Calculated properties

Formula & Symmetry & Method & Result \\
\hline
Mo$_{2}$GaInO$_{8}$ & No. 164 & r²SCAN+U & elastic stiffness constant C$_{11}$ 124 GPa; elastic stiffness constant C$_{12}$ 60.6 GPa; elastic stiffness constant C$_{13}$ 21.1 GPa; elastic stiffness constant C$_{33}$ 38.5 GPa; elastic stiffness constant C$_{44}$ 18.8 GPa; elastic stiffness constant C$_{14}$ 0.6 GPa \\
Ni5Zn3 & Cmmm & r²SCAN & Ni 3d partial density of states at the Fermi level per eV per Ni atom 0.84; Zn 3d partial density of states at the Fermi level per eV per Zn atom 0.018 \\